First-principles data

We ran collision-limit rate theory on ωB97M-V//ωB97X-D3(BJ) on the gas-phase protolysis Rh(hfac)(CO)2 + HN(CH3)2 → Rh(N(CH3)2)(CO)2 + Hhfac (Hhfac: hexafluoroacetylacetone (enol), hfac: hexafluoroacetylacetonate) (remark: this method missed its lab check on rates; no saddle was found, and the real rate may be far lower) and found that its log10 of an upper bound on the reaction probability per collision (100 °C, high-pressure limit) is -21.0, its log10 of an upper bound on the reaction probability per collision (200 °C, high-pressure limit) is -16.2, its log10 of an upper bound on the reaction probability per collision (300 °C, high-pressure limit) is -13.1 and its log10 of an upper bound on the reaction probability per collision (400 °C, high-pressure limit) is -11.0.